Simulation summary

OFR2 predicts that L21 HoCu2In has a DOS within ~0.2 eV of EF of 2.070 states/eV per atom, an average vF of 1.475 10⁵ m/s, a near-EF spin polarization of -77.75 % and a largest on-site spin moment of 3.527 μB. rVV10 gives Pb substituting for Sn in SnTe (Pnma) (1 in 16) a DOS within ~0.4 eV of EF of 0.084 states/eV per atom. TM predicts that Pt3Al (I4/mcm) has a DOS within ~0.4 eV of EF of 0.508 states/eV per atom. r²SCAN predicts that the point defect Sb_Te (next to 3 Hg and 1 Zn) in ordered Hg0.5Zn0.5Te (Pmn21) (substituted fraction x = 1/16) has an a of 4.455 angstrom, a cell length b of 8.957 angstrom, a length of lattice vector c of 6.353 angstrom, an average bond length at the dopant site (4 nearest neighbors) of 2.679 angstrom and a change in cell volume per atom of -0.310 %. BEEF-vdW predicts that the (101) face of Hf4NbZn5 intermetallic (P4/mmm) (13.0 Å thick) (remark: doubtful: it includes the strain energy of another functional's geometry) has a surface energy of 1.9 J/m^2. r²SCAN gives the (10-10) face of iron aluminum silicide (Fe3Al2Si) (P63/mmc) (8.3 Å thick) a total magnetic moment per atom of 1.1 Bohr magnetons per atom. r²SCAN gives Zn5S2SeTe2(010) (Cm) (8.1 Å thick) a VBM depth below vacuum of 5.9 eV. HSEsol predicts that the (010) face of vanadium hafnium niobium carbide (VHf2NbC4) (C2/m) (4.7 Å thick) (remark: doubtful: it includes the strain energy of another functional's geometry) has a surface energy of 3.8 J/m^2. r²SCAN+rVV10 predicts that the (10-10) face of iridium nickel antimonide (IrNi2Sb6) (P-31m) (11.5 Å thick) has a calculated band gap of 0.0 eV. SG4 predicts that magnesium zinc tin telluride (MgZnSn2Te4) (Fmm2) has a calculated band gap of 0.3 eV. BEEF-vdW gives the point defect Va_Ge⁰ (site 4 of 7) in tin germanide (SnGe11) (R3) (supercell size: 48 atoms) a DOS within ~0.4 eV of EF of 0.170 states/eV per atom. MACE-MPA-0 (machine-learned potential) gives the (100) face of BaPdInSn2 intermetallic (I4mm) (7.3 Å thick) a surface energy of 0.5 J/m^2. AM05 predicts that the point defect B_i⁰ in CoNi7 intermetallic (P-6m2) (supercell size: 24 atoms) has a DOS within ~0.4 eV of EF of 1.461 states/eV per atom, a near-EF spin polarization of -63.65 %, a total magnetization of the cell of 16.02 μB and a largest on-site spin moment of 1.706 μB. PBEsol predicts that the (101) face of TiHg intermetallic (P4/mmm) (14.4 Å thick) (remark: doubtful) has a surface energy of 1.4 J/m^2. HSE06 gives the (110) face of Ta5Mo intermetallic (P4/mmm) (4.6 Å thick) a vacuum work function of 4.7 eV. LDA gives the (110) face of indium tin selenide (InSn3Se4) (P4/mmm) (8.9 Å thick) a DOS within ~0.2 eV of EF of 0.207 states/eV per atom.